| compound | space group | case | theory | remark | isotropic ⁶⁹Ga hyperfine coupling a [MHz] | axial ⁶⁹Ga hyperfine coupling b (A∥ = a + 2b) [MHz] |
|---|---|---|---|---|---|---|
| zinc-blende GaAs | F-43m | nitrogen-vacancy pair (N_As–V_As), charge 0, spin 1/2, about C1 symmetry, nucleus: Ga with 1 N at 2.04 Å and 3 As at 2.49 to 2.50 Å, 3.41 Å from the atom with the most spin | HSE06 hybrid DFT | this charge is never the stable one; the isotropic part lacks core polarization | 89.3 | 4.50 |